Task: estimate the r2SCAN on r2SCAN+rVV10 geometries result for a C atom (bonded to 3 H and N; one of 2 alike) of intact adsorbed SiMe3(NMe2) on hydroxylated monoclinic HfO2(-111), with 2.3 terminal OH and 2.3 bridging OH per nm² (coverage 0.76 per nm²).
Answer: Bader charge of C (ground state) 0.22 e, Bader charge of C (with the core hole, counting its charge) -0.82 e and adsorbate's gain of Bader electrons with the core hole (which overstates the charge transfer) 0.13

Task: estimate the r2SCAN on r2SCAN+rVV10 geometries result for a C atom (in C2H3O2; bonded to 2 O and C) of reacted acetic acid (split into C2H3O2 (on Si) and H (on O)) on dried a-SiO2 with strained, exposed Si atoms and 1.4 free OH groups per nm² (coverage = 0.69/nm2) (remark: one small patch, and a learned potential made the glass; the surface is metastable, as it has a lower form; other products may be lower; less sure, as electrons probably drifted into a level that the hole pulls down).
Answer: Bader charge of C (with the core hole, counting its charge) 0.46 e and adsorbate's gain of Bader electrons with the core hole (which overstates the charge transfer) 0.13